Simulation summary

We ran r2SCAN on a V_O (q = 0) center in Li2Mg30Zn8O39 in P-4m2 and found that its M_tot(with vacancy) − M_tot(pristine) is 2 μ_B.
When a neutral O vacancy in CdHfO3 in Pnma is calculated with r2SCAN, the M_tot(with vacancy) − M_tot(pristine) is 0.00 μ_B.
When a V_Ga (q = 0) center in Li7Sr8Mg3Ga8Al14N31 in P1 is calculated with r2SCAN, the M_tot(with vacancy) − M_tot(pristine) is 1 μ_B.
When a V_Pd (q = 0) center in PdPtIn2 in P-3m1 is calculated with r2SCAN, the M_tot(with vacancy) − M_tot(pristine) is 0.00 μ_B.
We ran PBEsol on a V_Hf (q = 0) center in Hf2Ru in P-3m1 and found that its M_tot(with vacancy) − M_tot(pristine) is 0.00 μ_B.
When a V_S (q = 0) center in ThZr3S8 in P-3m1 is calculated with r2SCAN+D4, the M_tot(with vacancy) − M_tot(pristine) is 1.81 μ_B.
When a V_O (q = 0) center in Zr2O(AsO4)2 in Cmce is calculated with r2SCAN, the M_tot(with vacancy) − M_tot(pristine) is 0.00 μ_B.
When a v_O (q = 0) center in TlSr2ScV2O10 in P-1 is calculated with r2SCAN, the M_tot(with vacancy) − M_tot(pristine) is 0.00 μ_B.